DFT results

DFT-r2SCAN gives a substitutional cobalt impurity in α-Ge (zero net charge, N↑ − N↓ = 1) a Co off-centering distance d_off of 0.00 Å.